zinc-blende CdS (F-43m), -1.5% biaxial strain in the (110) plane, other dimensions held / GLLB-SC / theoretical smallest direct gap: 2.405 eV; vs expt.: unstrained CdS (zincblende, F-43m): band gap 2.4 eV (300 K, direct)
spinel ZnIn2O4, ε_[110] = +2%, uniaxial / PBE0@PBE / theoretical smallest direct gap: 3.540 eV